MgCu$_{4}$Zn$_{2}$Ga (P4/mmm) / DFT-HSE06 / lowest zone-centre optic mode frequency (negative when imaginary): 42.39 cm⁻¹
GaAl4P2As3 (I-4m2), -1.5% uniaxial strain along [110] / DFT-PBEsol / lowest zone-centre optic mode frequency (negative when imaginary): 70.77 cm⁻¹ / direction-averaged optical dielectric constant: 9.508 / isotropically averaged refractive index n(λ → ∞): 3.083
CuAgGaBO$_{4}$ (I$\bar{4}$) / DFT-PBEsol / lowest zone-centre optic mode frequency (negative when imaginary): -63.76 cm⁻¹
B19 VPt (Pmma), +3% axial strain in the [001] direction / DFT-r2SCAN / lowest zone-centre optic mode frequency (negative when imaginary): 87.13 cm⁻¹
RbO$_{2}$Cl (Cmcm), +3.6% [001]/[100] shear strain / DFT-PBEsol / lowest zone-centre optic mode frequency (negative when imaginary): 10.65 cm⁻¹ / direction-averaged optical dielectric constant: 2.602 / isotropically averaged refractive index n(λ → ∞): 1.613
VTiCN (R3m) / DFT-HSE06 / lowest zone-centre optic mode frequency (negative when imaginary): 194.9 cm⁻¹
Ta3Cr (P4/mmm), -1% biaxial strain in the (100) plane / DFT-HSE06 / lowest zone-centre optic mode frequency (negative when imaginary): 83.40 cm⁻¹
BiSAt (P2$_{1}$/m), +3% axial strain in the [100] direction / HSE06+D3(BJ) / lowest zone-centre optic mode frequency (negative when imaginary): 40.24 cm⁻¹
Cd$_{2}$Zn$_{4}$S$_{3}$Se$_{3}$ (P3m1), (10$\bar{1}$0) biaxial strain, ε = -0.5% / DFT-PBEsol / lowest zone-centre optic mode frequency (negative when imaginary): 26.77 cm⁻¹
TaW4Nb (P-3m1) / DFT-HSE06 / lowest zone-centre optic mode frequency (negative when imaginary): 153.6 cm⁻¹
Hf$_{2}$Sn (I4/mmm) / DFT-HSE06 / lowest zone-centre optic mode frequency (negative when imaginary): 143.8 cm⁻¹
PbCdSTe (Cm) / PET-MAD-S 1.6 (machine-learned potential) / lowest zone-centre optic mode frequency (negative when imaginary): 33.92 cm⁻¹
NiAlSb (F$\bar{4}$3m) / DFT-PBEsol / lowest zone-centre optic mode frequency (negative when imaginary): 205.1 cm⁻¹
CaCd$_{2}$Al$_{2}$Se$_{6}$ (P1) / PET-OMAD-S (machine-learned potential) / lowest zone-centre optic mode frequency (negative when imaginary): 40.26 cm⁻¹
AlHf$_{2}$Ti (P4/mmm), at the lattice parameters of HgHf$_{2}$Ti / DFT-PBEsol / lowest zone-centre optic mode frequency (negative when imaginary): 83.44 cm⁻¹
InAl3Sb3As (R3m) / DFT-PBEsol / lowest zone-centre optic mode frequency (negative when imaginary): 31.76 cm⁻¹